Computed values

At the r²SCAN+rVV10 level, BaAg$_2$SnSe$_4$ (I-42m) (remark: doubtful: the gap is so narrow that the bands may be crossed or inverted) shows a calculated min. direct gap of 1.040 eV.

At the DFT-r2SCAN level, Sc$_4$RuAg$_3$ (P4/mmm) shows an elastic constant C$_{33}$ of 119.8 GPa, an elastic constant C$_{44}$ of 44.18 GPa, a VRH Poisson's ratio of 0.330, a longitudinal wave velocity of the polycrystalline aggregate of 4.774 km s⁻¹, a transverse wave speed c$_T$ in a polycrystalline solid of 2.403 km s⁻¹ and a Debye temperature Θ$_D$ from the average sound velocity of 300.5 K.

According to DFT-HSE06, Pt$_2$NiCu$_2$Al$_5$ (Cm) has a calculated E$_{gap}$ of 0.00 eV.

According to DFT-r2SCAN, VReFe4 (F-43m) has a density of states within about 0.2 eV of the Fermi energy of 0.944 states/eV per atom, a spin polarization ratio near the Fermi energy of -1.11 % and a largest single-site spin moment (m$_{max}$) of 2.656 Bohr magnetons.

At the DFT-PBEsol level, vacancy-ordered double perovskite rubidium hexachloroplatinate (+0.5% biaxial strain in the (001) plane) (remark: doubtful) shows a m$_e$* of 0.70 m_0.

At the r²SCAN+D3(BJ) level, InBiSb$_2$S$_3$Te$_3$ (Pm) shows a V/N of 28.8 Å³/atom.

According to DFT-PBEsol, TlCrF$_6$ (R-3) (-0.75% biaxial strain in the (0001) plane) has a perpendicular strain ε$_⊥$ along the (0001) normal of 0.588 %.

According to DFT-PBEsol, trimanganese silicide (Pm-3m) (on the lattice of Mn3Ge) has a Debye temperature Θ$_D$ from the average sound velocity of 451.5 K.